Calculated properties

1. GaSb3SeTe5 (Pm, no. 6): PET-OMat-S+D3(BJ) (machine-learned potential) (remark: without LO-TO splitting) highest Γ-point phonon frequency 176 cm-1
2. Hg2Zn3CdSe6 (P1, no. 1): PET-OMat-S (machine-learned potential) compression modulus 48 GPa
3. Ca2PtSe (R-3m, no. 166): TASK electron effective mass m* 0.25 m_e
4. Na2SrPbBr6 (R3), on the lattice of Na2SrPbCl6: HSE calculated E_g 4.57 eV
5. CdZnSi2As4 (I-4): PBE0 calculated E_g^dir 2.313 eV, Hill-averaged shear modulus G_H 41.51 GPa, aggregate Young's modulus Y (VRH) 104.6 GPa, C11 113.3 GPa, C12 50.58 GPa, C13 55.25 GPa
6. Ti2SiC (P4/mmm): HSE density of states N(E) averaged over approximately E_F ± 0.4 eV 0.123 states/eV per atom, highest zone-center phonon frequency of the computed cell 558.1 cm-1
7. CdCoCu4O6 (Pmm2): GGA-PBEsol (remark: not the ground state) E_f -0.63 eV atom⁻¹
8. Bi3SbSe3Te3 (R3m): rVV10 calculated E_g^dir 0.160 eV
9. Cu2SbPS8 (C2): PET-OMAD-S+D3(BJ) (machine-learned potential) mean atomic volume 21.8 Å³/atom
10. Ba2PbSrO4 (P4/mmm, no. 123): r²SCAN mean atomic volume 19.4 Å³/atom
11. Al3P2As (Imm2, no. 44), at 1 GPa: DD-r2SCANH calculated E_g^dir 2.478 eV
12. TiS (I41md): BLYP (remark: without LO-TO splitting) highest Γ-point phonon frequency 352 cm-1